[HSE06] HfScTa4 (F-43m): density of electronic states g(E) within roughly 0.2 eV on either side of the Fermi level = 1.768 states/eV per atom
[MS-PBEl] C3SiTa4 (Pmm2, orthorhombic): density of electronic states g(E) within roughly 0.2 eV on either side of the Fermi level = 0.283 states/eV per atom
[LDA] CHfNZr (P-6m2, hexagonal): density of electronic states g(E) within roughly 0.2 eV on either side of the Fermi level = 0.243 states/eV per atom
[AM05] Cu2TeS (Cmc21), on the lattice of Ag2TeS (remark: doubtful: a control may not isolate what it is meant to, or may not be quite as described): density of electronic states g(E) within roughly 0.2 eV on either side of the Fermi level = 0.238 states/eV per atom